DFT results

- monoclinic ZrO2 (space group P21/c), Al incorporated on the Zr sublattice next to Ga incorporated on the Zr sublattice, charge -1, spin 1/2, about C1 symmetry, nucleus: Zr with 7 O at 2.05 to 2.35 Å, 4.89 Å from the atom with the most spin: r2SCAN on HSE06 geometries (remark: this charge is never the stable one; the isotropic part is numerically unsure by about 3 MHz; the isotropic part lacks core polarization; in a test radical the isotropic part was over 25% off the all-electron value) isotropic ⁹¹Zr hyperfine coupling a -2.70 MHz
- HfZrO4 (space group Pc), Ag on Hf's site, polar orthorhombic phase, Hf and Zr in alternate (001) planes, charge +1, spin 1, about C1 symmetry, nucleus: Zr with 7 O at 2.02 to 2.26 Å, 4.37 Å from the atom with the most spin: HSE06 (remark: hardly checked against measurements for such a metal; a lower, rearranged state exists; the isotropic part is numerically unsure by about 3 MHz; the isotropic part lacks core polarization) isotropic ⁹¹Zr hyperfine coupling a 6.67 MHz